Calculated properties

When the dipolar dissociation (DD) channel e⁻ + C2Cl4 → Cl⁻ + [CCl2CCl]⁺ + e⁻ (gas phase) (parent molecule: tetrachloroethylene) is calculated with PBE0-D3(BJ)//ωB97X-D3(BJ) (remark: not checked against measurements), the thermochemical threshold energy at 0 K is 9.03 eV. We ran CCSD(T)//ωB97X-D3(BJ) on e + CoH(CO)3 → CO + CoH(CO)2+ + 2e (dissociative ionization, gas phase) (remark: not checked against measurements; some of this molecule's thresholds have a large triples correction) and found that its thermochemical threshold energy at 0 K is 9.30 eV. We ran B2GP-PLYP-D3(BJ)//ωB97X-D3(BJ) on the gas-phase dissociative ionization e⁻ + MgCp2 → MgCp⁺ + Cp + 2 e⁻ (remark: not checked against measurements) and found that its thermochemical threshold energy at 0 K is 10.06 eV. We ran PBE0-D3(BJ)//ωB97X-D3(BJ) on the gas-phase dissociative ionization e⁻ + SiCl3(OiPr) → SiCl3⁺ + OiPr + 2 e⁻ (remark: not checked against measurements) and found that its thermochemical threshold energy at 0 K is 12.78 eV. We ran CCSD(T)//ωB97X-D3(BJ) on electron attachment to an isolated RhF(NH2) molecule with dissociation into neutral RhF and the NH2⁻ anion (remark: not checked against measurements; a ground state's spin is unsure) and found that its thermochemical threshold energy at 0 K is 2.14 eV. We ran ωB97M-V//ωB97X-D3(BJ) on dissociative electron attachment to gas-phase Si(CF3)F producing SiF⁻ and CF3 (remark: not checked against measurements) and found that its thermochemical threshold energy at 0 K is 2.38 eV. When the gas-phase dissociative ionization e⁻ + Ta(O)H(OiPr)2 → TaO(OiPr)2 + H⁺ + 2 e⁻ is calculated with B2GP-PLYP-D3(BJ)//ωB97X-D3(BJ) (remark: not checked against measurements), the thermochemical threshold energy at 0 K is 17.03 eV. We ran r2SCAN-D4//ωB97X-D3(BJ) on the gas-phase dissociative ionization e⁻ + OEt → HCHO + CH3⁺ + 2 e⁻ (parent molecule: ethoxyl radical) (remark: not checked against measurements; a structure keeps a stray imaginary mode) and found that its thermochemical threshold energy at 0 K is 10.78 eV. When the gas-phase dissociative electron attachment e⁻ + tBuNH2 → CH3C(CH2)(CH3)NH2⁻ + H (parent molecule: tert-butylamine) is calculated with ωB97M-V//ωB97X-D3(BJ) (remark: not checked against measurements), the thermochemical threshold energy at 0 K is 4.04 eV. We ran ωB97M-V//ωB97X-D3(BJ) on the dissociative (e,2e) ionization of gas-phase Mo(C6H6)(CO) to CO⁺ and neutral Mo(C6H6) (remark: not checked against measurements) and found that its thermochemical threshold energy at 0 K is 16.01 eV. We ran B2GP-PLYP-D3(BJ)//ωB97X-D3(BJ) on the gas-phase dissociative electron attachment e⁻ + HfCl3(OiPr) → HfCl3⁻ + OiPr (remark: not checked against measurements) and found that its thermochemical threshold energy at 0 K is 4.28 eV. When the dissociative attachment process e + MoOS → O⁻ + MoS in the gas phase is calculated with r2SCAN-D4//ωB97X-D3(BJ) (remark: not checked against measurements), the thermochemical threshold energy at 0 K is 4.94 eV. We ran PBE0-D3(BJ)//ωB97X-D3(BJ) on the gas-phase dissociative ionization e⁻ + Co(MeCp)2 → Co(MeCp) + MeCp⁺ + 2 e⁻ (remark: not checked against measurements; a ground state's spin is unsure) and found that its thermochemical threshold energy at 0 K is 11.49 eV. We ran CCSD(T)//ωB97X-D3(BJ) on e + RuI(CO)3 → CO + RuI(CO)2+ + 2e (dissociative ionization, gas phase) (remark: not checked against measurements) and found that its thermochemical threshold energy at 0 K is 9.59 eV. When electron-impact polar dissociation of AsS gas to S⁻ + As⁺ is calculated with ωB97M-V//ωB97X-D3(BJ) (remark: not checked against measurements; an atom's spin-orbit lowering may be too small), the thermochemical threshold energy at 0 K is 11.46 eV. We ran PBE0-D3(BJ)//ωB97X-D3(BJ) on the gas-phase ion-pair formation e⁻ + 1,3-C4H6 → CH2CHCCH2⁺ + H⁻ + e⁻ (parent molecule: 1,3-butadiene) (remark: not checked against measurements) and found that its thermochemical threshold energy at 0 K is 11.04 eV. When the dipolar dissociation (DD) channel e⁻ + GeF(OH) → F⁻ + [Ge(OH)]⁺ + e⁻ (gas phase) is calculated with PBE0-D3(BJ)//ωB97X-D3(BJ) (remark: not checked against measurements), the thermochemical threshold energy at 0 K is 9.22 eV. When the gas-phase dissociative ionization e⁻ + InMe2(OMe) → InMe(OMe)⁺ + CH3 + 2 e⁻ is calculated with CCSD(T)//ωB97X-D3(BJ) (remark: not checked against measurements), the thermochemical threshold energy at 0 K is 9.24 eV. When F atom elimination from CHF2CF2 upon gas-phase electron capture to leave the C2HF3⁻ anion (parent molecule: 1,1,2,2-tetrafluoroethyl radical) is calculated with r2SCAN-D4//ωB97X-D3(BJ) (remark: not checked against measurements), the thermochemical threshold energy at 0 K is 3.21 eV. We ran B2GP-PLYP-D3(BJ)//ωB97X-D3(BJ) on the gas-phase dissociative electron attachment e⁻ + S(OH)2 → S(OH)⁻ + OH (remark: not checked against measurements) and found that its thermochemical threshold energy at 0 K is 1.52 eV. We ran B2GP-PLYP-D3(BJ)//ωB97X-D3(BJ) on the gas-phase dissociative ionization e⁻ + WO2(OMe) → WO2 + OCH3⁺ (rearranged) + 2 e⁻ (remark: not checked against measurements) and found that its thermochemical threshold energy at 0 K is 12.15 eV. We ran r2SCAN-D4//ωB97X-D3(BJ) on the gas-phase ion-pair formation e⁻ + GaH(OH)2 → GaH(OH)⁺ + OH⁻ + e⁻ (remark: not checked against measurements) and found that its thermochemical threshold energy at 0 K is 10.11 eV. We ran B2GP-PLYP-D3(BJ)//ωB97X-D3(BJ) on the gas-phase dissociative electron attachment e⁻ + GaH2(AsH3) → GaH(AsH3) + H⁻ (remark: not checked against measurements) and found that its thermochemical threshold energy at 0 K is 1.29 eV. We ran B2GP-PLYP-D3(BJ)//ωB97X-D3(BJ) on the dissociative attachment process e + HfO(OH)2 → O⁻ + Hf(OH)2 in the gas phase (remark: not checked against measurements) and found that its thermochemical threshold energy at 0 K is 5.57 eV.